Calculated properties

Within DFT-PBE, tetragonal Fe2CoNi in P4/mmm is found to have a net magnetic moment of 2.0 μB per atom.
Within DFT-PBE, monoclinic ordered Na0.5Li0.5MnS2 in Pm (-3% equibiaxial strain in (001)) is found to have a net magnetic moment of 1.0 μB per atom.